DFT results

formula  space group  case  theory  remark  electron band mass [m_e]
Cu$_4$In$_3$GaO$_8$  P2/m  -  DFT (LDA)  doubtful: the gap is so narrow that the bands may be inverted  0.46
Ba$_3$HfTi$_2$O$_9$  P4/mmm  at 3 GPa  DFT (LDA)  -  0.61
Na$_2$Hf$_3$Cl$_8$  R3m  -  DFT-r2SCAN  doubtful  1.32
LaAlO$_3$  P3m1  -  revPBE  -  0.39
In3Al2P5  R3m  +2.4% biaxial strain in the (0001) plane, other dimensions held  DFT-PBE  -  0.08
ordered AlTe0.25Se0.25S0.5  P3m1, #156  external pressure of 6 GPa  LAK  -  0.63
CaSn$_2$CdO$_4$  Pm  -  DFT (LDA)  doubtful  0.52
Mg6SeTe5  P-3m1  -  DFT-PBEsol  -  0.22
Sn$_3$S$_2$Se  C2/m  -  rSCAN  -  0.22
Sr$_3$GaPO$_7$  P6$_3$mc  -  DFT-PBE  -  0.46
CsNbO3  Amm2  -  rSCAN  -  1.43
cubic SrHfO3  Pm-3m  -  DFT-PBEsol  -  0.46